Computed values

BaMgZn2Al (I-4m2) / r²SCAN / EFG V_zz (Al): -0.18 ×10²¹ V/m² / asymmetry parameter η of the Al EFG tensor: 0.00 / magnitude of the Al quadrupole coupling constant: 0.625 MHz / highest-frequency Al NQR line: 0.187 MHz